First-principles data

Formula & Space group & Case & Functional & Computed band gap [eV] & experimental value \\
\hline
SnPbGe2Se4 & Pm & - & DFT-LDA & 0.3 & - \\
KBiO$_3$ & R-3c, no. 167 & - & HSE06@PBE & 0.5 & KBiO3 (phase not stated): band gap = 2.04 eV \\
low cristobalite (SiO$_2$) & - & (001) face, film thickness 8.9 Å & HSE06 hybrid DFT & 5.3 & bulk SiO2 (quartz, P3121): band gap = 9.0 eV (approximate) \\
KNaTe(001) & Pnma, no. 62 & film thickness 14.1 Å & HSE06@PBE & 2.5 & - \\